Crystal, System, Method, Remark, Result
Si2Cl6 adsorbate on the NiSi(111) slab with mixed Ni–Si termination and a pre-existing adlayer of 6.9 CO units per nm², 1.16 nm² cell, optB88-vdW//rev-vdW-DF2, the same calculation in rev-vdW-DF2 missed its lab check on clean surfaces; the surface itself rearranges, adsorbate binding energy (negative = attractive) -0.81 eV; ΔΔE_ads vs. clean surface (positive = weaker binding) -0.10 eV
MoO2Br2 adsorbed on the Si-terminated Mo3Si(110) surface pre-covered by 14.8 H nm⁻², 1.35 nm² cell, RPBE//rev-vdW-DF2, "the same calculation in rev-vdW-DF2 missed its lab check on clean surfaces; the layer rearranges into a higher form than its reference, and a lower one may exist", adsorbate binding energy (negative = attractive) -0.97 eV
CH3 on Si-terminated NbSi2(10-12) with 7.8 preadsorbed CH3O per nm², 1.53 nm² cell, rev-vdW-DF2, "this method missed its lab check on clean surfaces; the surface itself rearranges; the layer rearranges into a higher form than its reference, and a lower one may exist", adsorbate binding energy (negative = attractive) -1.69 eV; ΔΔE_ads vs. clean surface (positive = weaker binding) 0.86 eV
SiHCl3 adsorbed on Si-terminated NiSi2(111) precovered with 8.7 Cl per nm², 1.15 nm² cell, RPBE//rev-vdW-DF2, the same calculation in rev-vdW-DF2 missed its lab check on clean surfaces; the surface itself rearranges, adsorbate binding energy (negative = attractive) 0.20 eV; ΔΔE_ads vs. clean surface (positive = weaker binding) -0.03 eV
NH2 adsorbed at bare 4H-SiC (11-20), "coverage 0.93 per nm², intact", HSE06-D3//r2SCAN+rVV10, the same calculation in r2SCAN+rVV10 missed its lab check, "electronic adsorption energy ΔE_ads, exothermic negative -3.42 eV"
Ir(hfac)(CO)2 adsorbed on Ir(211) precovered with 5.5 CH3 per nm², "1.82 nm² cell, hfac: hexafluoroacetylacetonate", RPBE//rev-vdW-DF2, the same calculation in rev-vdW-DF2 missed its lab check on clean surfaces, adsorbate binding energy (negative = attractive) 0.94 eV
Al(N(CH3)2)3 adsorbed on Al-terminated θ-CuAl2(001) precovered with 2.2 acac per nm², "1.83 nm² cell, acac: acetylacetonate", optB88-vdW//rev-vdW-DF2, "the same calculation in rev-vdW-DF2 missed its lab check on clean surfaces; the surface itself rearranges; the layer rearranges into a higher form than its reference, and a lower one may exist; the layer has a lower arrangement that the search missed", adsorbate binding energy (negative = attractive) -1.75 eV; ΔΔE_ads vs. clean surface (positive = weaker binding) 1.04 eV
AlH(CH3)2 on Al-terminated Al3Ti(110) with 3.6 preadsorbed CH3CH(CH3)O per nm², 1.4 nm² cell, rev-vdW-DF2, "this method missed its lab check on clean surfaces; the layer rearranges into a higher form than its reference, and a lower one may exist; an adsorbed state may be short-lived", adsorbate binding energy (negative = attractive) -0.73 eV